Computed values

Y2V2O7 [C2/m] | r2SCAN+D3(BJ) | largest spin moment on one atom: 0.830 μB
FrMnCl3 [P63/mmc] | rSCAN | largest spin moment on one atom: 4.509 μB
Cs2UI4Br2 [I4/mmm] | rMS-RPBEl | largest spin moment on one atom: 2.087 μB
MoInO4 [P21/c] | PBEsol+SOC | largest spin moment on one atom: 0.815 μB | largest orbital moment on one atom, in size: 0.039 μB